Calculated properties

CH2C(CH)CH2 on Ru(10-11) | rev-vdW-DF2 | shortest C-Ru distance (adsorbate C, surface Ru) 2.07 Å | longest C-H bond length in the adsorbate 1.11 Å | longest C-C bond length in the adsorbate 1.48 Å